formula & system & theory & electron affinity [eV] \\
\hline
2H-AuAlO$_{2}$(11$\bar{2}$0) surface & film thickness 7.3 Å & DFT-PBE & 4.1 \\